{"formula": "methylated a-SiO2 slab modeling SiOCH, bearing 2.8 Si-CH3 groups and 1.4 OH groups per nm²", "case": "bis(1-dimethylamino-2-propoxo)copper adsorbed, surface cell area 1.45 nm²", "xc": "transition-state theory on HSE06-D3(BJ)//r²SCAN+rVV10", "remark": "not checked against measurements; one patch of a glass that a learned potential made; the slab may have a lower form", "Arrhenius activation energy of molecular desorption (250 °C) [eV]": 1.45, "log10 of the rate constant of molecular desorption in s⁻¹ (150 °C)": 1.9, "log10 of the rate constant of molecular desorption in s⁻¹ (250 °C)": 5.2, "log10 of the rate constant of molecular desorption in s⁻¹ (350 °C)": 7.4, "log10 of the rate constant of molecular desorption in s⁻¹ (450 °C)": 9.0}
{"formula": "clean (0001) facet of Ru", "case": "reaction Ru(EtCp)2 → C14H17Ru* + H* (by C-H scission; Ru(EtCp)2 = bis(ethylcyclopentadienyl)ruthenium) at a full inhibitor layer of (tert-butyl)(dimethylamino)dimethylsilane (bound by SiMe2(tBu)(NMe2) → SiC8H20N* + ½ H2; 1.9 per nm²), less one molecule per cell,, 10 Pa gas pressure, 1.57 nm² cell", "xc": "transition-state theory on optB88-vdW//r²SCAN+rVV10", "remark": "not checked against measurements; an unconfirmed saddle; assumes that the H is carried off; the inhibitors move aside, over an unknown barrier; with estimated vibrations", "log10 of the net rate per site in s⁻¹, ignoring competing reactions (150 °C)": 4.2, "log10 of the net rate per site in s⁻¹, ignoring competing reactions (250 °C)": 4.1, "log10 of the net rate per site in s⁻¹, ignoring competing reactions (350 °C)": 4.1}
{"formula": "W(110) with a (2×1) overlayer of 0.5 ML O in threefold hollow sites", "case": "reaction MoCl5 → MoCl4* + Cl* at a full inhibitor layer of butanethiol (bound by BuSH → C4H9S* + ½ H2; 5.3 per nm²), 10 Pa gas pressure, 1.70 nm² cell", "xc": "transition-state theory on optB88-vdW//r²SCAN+rVV10", "remark": "not checked against measurements; a higher saddle may lie on the way; an inhibitor lifts off the surface, over an unknown barrier; an unconfirmed saddle; each molecule is taken to wait as the bound ion; includes a rearrangement of the surface; the adsorbed precursor is ionized, so this holds only at about one per cell; the inhibitors move aside, over an unknown barrier; with estimated vibrations", "log10 of the rate constant of the reaction from the adsorbed state in s⁻¹ (400 °C)": -5.0}
{"formula": "Mo(110), with half a layer of O in threefold hollows (2×1)", "case": "reaction HfCp(NMe2)3 → C11H22HfN3* + H* (by C-H scission, on the surface's metal atoms; HfCp(NMe2)3 = (cyclopentadienyl)tris(dimethylamido)hafnium), 1.12 nm² cell, gas at 10 Pa", "xc": "transition-state theory on rev-vdW-DF2//r²SCAN+rVV10", "remark": "this method missed its lab check on sticking probabilities; a lower path may exist; assumes that the H is carried off; crowded by its periodic images; other bonds change too; with estimated vibrations", "log10 of the net rate per site in s⁻¹, ignoring competing reactions (150 °C)": 4.1, "log10 of the net rate per site in s⁻¹, ignoring competing reactions (250 °C)": 3.4, "log10 of the net rate per site in s⁻¹, ignoring competing reactions (350 °C)": 2.2, "log10 of the net rate per site in s⁻¹, ignoring competing reactions (450 °C)": 1.4}
{"formula": "TiN(111) with a full layer of O in the places of the next N, and H on one O in three, carrying the product of O-H* + MoOCl4 → O-MoOCl3* + HCl", "case": "H2 adsorbed, surface cell area 0.93 nm²", "xc": "r²SCAN+rVV10", "remark": "not checked against measurements; the precursor's own reaction is doubtful", "molecular adsorption energy (negative if bound) [eV]": -0.09}
{"formula": "aminated m-HfO2(001) (3.8 μ-NH2 and 3.8 μ-OH per nm²)", "case": "reaction MoF6 → MoF5* + F*, surface cell area 1.06 nm²", "xc": "optB88-vdW//r²SCAN+rVV10", "remark": "not checked against measurements; other bonds change too; the slab has a lower form", "reaction energy (from the separated reactants to the adsorbed products) [eV]": -1.84}
{"formula": "Si(100)-(2×1), with one OH and one H on each dimer, and every OH on the same side of the row", "case": "reaction Si-H* + Ru(dmbd)(CO)3 → Si-Ru(CO)3(dmbd·H)* (Ru(dmbd)(CO)3 = tricarbonyl(2,3-dimethylbutadiene)ruthenium), 1.18 nm² cell, gas at 10 Pa", "xc": "transition-state theory on optB88-vdW//r²SCAN+rVV10", "remark": "r2SCAN+rVV10 missed its lab check on sticking probabilities; the product can fall back, so it assumes a further step that takes 1 s; the saddle may be that of another motion; with estimated vibrations", "log10 of the net rate per site in s⁻¹, ignoring competing reactions (150 °C)": -10.4, "log10 of the net rate per site in s⁻¹, ignoring competing reactions (250 °C)": -11.4, "log10 of the net rate per site in s⁻¹, ignoring competing reactions (350 °C)": -12.0, "log10 of the net rate per site in s⁻¹, ignoring competing reactions (450 °C)": -12.4}
{"formula": "bare Cu(111)", "case": "reaction Ru(EtCp)2 → C14H17Ru* + H* (by C-H scission; Ru(EtCp)2 = bis(ethylcyclopentadienyl)ruthenium) at a full inhibitor layer of 1,2-ethanedithiol (bound by ethanedithiol → C2H5S2* + ½ H2; 6.1 per nm²), 1.48 nm² cell, gas at 10 Pa", "xc": "transition-state theory on rev-vdW-DF2//r²SCAN+rVV10", "remark": "not checked against measurements; a surface atom is drawn up, over an unknown barrier; from a constrained structure, not a true saddle; the final products' energy is unknown; with estimated vibrations", "log10 of the net rate per site in s⁻¹, ignoring competing reactions (150 °C)": -24.9, "log10 of the net rate per site in s⁻¹, ignoring competing reactions (250 °C)": -20.3, "log10 of the net rate per site in s⁻¹, ignoring competing reactions (350 °C)": -17.1}